Computed values

PET-OMat-S (machine-learned potential) run on Co3PtSi8 [Pm-3m] finished: bulk modulus K = 165 GPa
WC run on rhombohedral BaLa2ZrO6 [R3, No. 146] finished: harmonic mean of the directional hole effective masses = 1.612 m_e
HSE run on MgVO3 [Cmcm], +1.6% biaxial strain in the (100) plane finished: net spin moment = 0.20 μB/atom
vdW-DF3-opt1 run on CaCu2P4 [I4/mmm] finished: volume = 17.8 Å³/atom
GGA-PBEsol run on cubic Fe2GaV [Fm-3m, No. 225], -2.25% isotropic strain within the (001) plane finished: minimum optical phonon frequency ω_min at the Γ point (imaginary modes negative) = 208.4 cm-1
SevenNet-0 (machine-learned potential) run on hexagonal ZrNbAlC [P-6m2, No. 187] finished: minimum optical phonon frequency ω_min at the Γ point (imaginary modes negative) = 52.10 cm-1
HSE run on tetragonal B2NP [P-4m2, No. 115], +3% isotropic strain within the (110) plane finished: computed E_g^dir = 2.192 eV
mTASK run on Bi4As2Se3 [P-3m1] finished: m_e* = 0.13 m_e
GGA-PBEsol run on monoclinic Ba4Au2AsP [P2/m, No. 10] finished: formation energy from the elements = -0.84 eV/atom
r²SCAN run on rhombohedral Ti3Cr2 [R-3m, No. 166], keeping the Ti3Mo2 lattice finished: electronic density of states near the Fermi level (within about 0.2 eV) = 0.782 states/eV per atom
LAK run on trigonal YScAlN3 [P3m1, No. 156], under uniaxial strain of -1% in the [0001] direction finished: volume = 11.6 Å³/atom
SOGGA run on Cu2PbTe3 [Imm2] finished: electronic density of states near the Fermi level (within about 0.2 eV) = 0.526 states/eV per atom
MS0 run on trigonal Ru3As2 [P-3m1, No. 164] finished: volume = 15.0 Å³/atom
CHGNet 0.3.0 (machine-learned potential) run on hexagonal Ba2CuAu [P6_3/mmc, No. 194], [1-100] axis strained by +1.5%, remaining dimensions unchanged finished: minimum optical phonon frequency ω_min at the Γ point (imaginary modes negative) = 11.16 cm-1
HSE run on Zr3NbZn2 [P4/mmm] finished: bulk modulus K = 107 GPa
GGA-PBEsol run on SnPb6S3Te4 [Cm] finished: computed E_g^dir = 0.387 eV